Simulation summary

Q: What does PET-OMAD-S (machine-learned potential) give for trigonal PbZn2SSe2 (P-3m1) (remark: without LO-TO splitting)?
A: The highest-frequency Γ mode without LO–TO splitting is 222 1/cm.

Task: estimate the LDA+U result for monoclinic CuSO3 (P2_1/m) (remark: doubtful).
Answer: directional harmonic mean hole mass ⟨1/m_h*⟩⁻¹ 1.078 m0

Task: estimate the PET-MAD-S 1.6+D3(BJ) (machine-learned potential) result for rhombohedral BiSbTe3 (R3m).
Answer: incompressibility 28 GPa

Task: estimate the SevenNet-l3i5 (machine-learned potential) result for anti-Ruddlesden–Popper Ba4As2O (+1.6% (100) biaxial strain).
Answer: V/N 34.7 Å³/atom

Q: What does HSE06@PBE give for monoclinic ordered Hg0.5Zn0.5S (Cm)?
A: The calculated smallest direct gap is 1.459 eV.

Q: What does PET-OMat-S (machine-learned potential) give for hexagonal TaWCo6 (P-6m2)?
A: The single-crystal elastic constant C44 is 109.2 GPa, the Poisson's ratio (Voigt–Reuss–Hill average) is 0.281, the longitudinal wave velocity of the polycrystalline aggregate is 5.670 km/s, the polycrystalline transverse sound velocity is 3.127 km/s and the Debye temperature from elastic constants is 456.4 K.

Q: What does MACE-MPA-0 (machine-learned potential) give for rutile-type vanadium(II) fluoride (+1% (001) biaxial strain)?
A: The frequency of the lowest Γ-point optical mode (negative values denote imaginary frequencies) is 75.87 1/cm.

Task: estimate the r2SCAN+D3(BJ) result for TaSTe (R3m).
Answer: mean density of states in a window of roughly ±0.2 eV centred on E_F 0.851 states/eV per atom and Fermi velocity averaged over the Fermi surface 2.449 10⁵ m/s